First-principles data

Calculations on solid C12H28GeN2S2Se (SMILES CN(C)CC(C)(C)[S][Ge]1([Se-])[S]C(C)(C)C[N+]1(C)C) (molecular crystal, space group P21/c, Z = 4 in the primitive cell) with rev-vdW-DF2 yield a mean Ge-Se bond length of 2.287 Å, a mean Ge-S bond length of 2.277 Å, a mean Ge-N bond length of 2.231 Å, a shortest intermolecular Se-H contact of 2.76 Å, a shortest intermolecular H-H contact of 2.21 Å and a shortest intermolecular C-H contact of 2.82 Å.